{"compound": "Cs2RbMnO4(1 0 0) surface", "space_group": "#44", "system": "6.3 Å film", "method": "r2SCAN+rVV10", "largest on-site spin moment [μB]": 1.523}
{"compound": "FePdNi6", "space_group": "#187", "method": "HSE06", "largest on-site spin moment [μB]": 3.460}